We ran r2SCAN+rVV10 on Pt2Te3 (R-3c) and found that its λ_dip (reflectance) is 610 nm and its reflectivity at the bottom of the spectral dip is 49 %.
When BaCaNi4Si2 (P-6m2) is calculated with DFT-r2SCAN, the λ_dip (reflectance) is 560 nm and the reflectivity at the bottom of the spectral dip is 42 %.
We ran DFT-r2SCAN on IrCu2Al4 (Cmmm) and found that its λ_dip (reflectance) is 670 nm and its reflectivity at the bottom of the spectral dip is 44 %.
When Mg4NiRh (I422) is calculated with DFT-r2SCAN, the λ_dip (reflectance) is 440 nm and the reflectivity at the bottom of the spectral dip is 49 %.
When SrMgPtAg (R3m) is calculated with DFT-r2SCAN, the λ_dip (reflectance) is 450 nm and the reflectivity at the bottom of the spectral dip is 42 %.
We ran DFT-r2SCAN on Zr3Zn2Ga4 (C2/m) and found that its λ_dip (reflectance) is 430 nm and its reflectivity at the bottom of the spectral dip is 45 %.
We ran r2SCAN+rVV10 on Sr2Rh3AgBi4 (P-4m2) and found that its λ_dip (reflectance) is 450 nm and its reflectivity at the bottom of the spectral dip is 28 %.
We ran DFT-r2SCAN on BaSrAuIn (Amm2) and found that its λ_dip (reflectance) is 410 nm and its reflectivity at the bottom of the spectral dip is 24 %.
When Ba2Mg4Ge3Si (P-4m2) is calculated with DFT-r2SCAN, the λ_dip (reflectance) is 750 nm and the reflectivity at the bottom of the spectral dip is 33 %.
When HfPtZn2 (Cmcm) is calculated with DFT-r2SCAN, the λ_dip (reflectance) is 570 nm and the reflectivity at the bottom of the spectral dip is 49 %.
When La2MgSn2 (P4/mbm) is calculated with DFT-r2SCAN, the λ_dip (reflectance) is 520 nm and the reflectivity at the bottom of the spectral dip is 47 %.
We ran DFT-r2SCAN on Y5Ni2Bi (I4/mcm) and found that its λ_dip (reflectance) is 460 nm and its reflectivity at the bottom of the spectral dip is 41 %.